Simulation summary

Crystal & Case & Theory & Remark & Quadrupole coupling C_Q of ⁷¹Ga [MHz] \\
\hline
low-density non-crystalline InGaZnO$_{4}$ (mass density 4.75 g/cm³) & Ga atom (bonded to 4 O; 2.65 Å from the defect) at interstitial H (charge +1; as a hydroxyl; nearest metals Zn at 2.4 Å, Zn at 2.4 Å, Ga at 2.7 Å, In at 2.9 Å and Zn at 3.4 Å) & LAK on r2SCAN geometries & such values missed their lab check; a learned potential made the glass & 20.9 \\